Crystal; Symmetry; System; Theory; Result
CuZn3InS5; P1, triclinic; neodymium replacing indium, 1a site at x = 1.0, y = 0.6, z = 0.2, growth conditions giving the lowest defect formation energy; r2SCAN with HSE06 band edges; formation energy ΔEf with the Fermi level at the center of the bandgap 1.20 eV
cubic Sc2O3; Ia-3; interstitial Ta; hybrid DFT (HSE06); "E(+2/+1) - E_VBM 3.93 eV; E_CBM - E(+2/+1) 1.78 eV; E(+1/0) - E_VBM 4.29 eV; E_CBM - E(+1/0) 1.42 eV; E(0/-1) - E_VBM 5.14 eV; E_CBM - E(0/-1) 0.57 eV"